DFT results

1. w-aluminium nitride, Ga(Al)-V(N) pair, spin-polarized, total moment 0 μB at charge state +3 and 1 μB at charge state +2: r²SCAN (remark: such barriers missed their lab check, and real ones can be far lower) height of the crossing point above the initial-state minimum in the configuration coordinate diagram, hole capture at q = +2 0.18 eV, activation barrier for capture of a hole at charge +2, Marcus model 0.18 eV